Simulation summary

Compound  Case  Functional  Quadrupole coupling eQVzz/h of ⁷⁵As [MHz]  Field-gradient asymmetry η  Net spin on the atom (in its Voronoi cell) [electrons]
gallium monoarsenide (GaAs)  manganese at the gallium position, charge -1, spin 5/2, about Td symmetry, nucleus: As with 4 Ga at 2.45 to 2.46 Å, 10.13 Å from the atom with the most spin, mean of 12 alike  HSE06  -3.28  0.23  0.001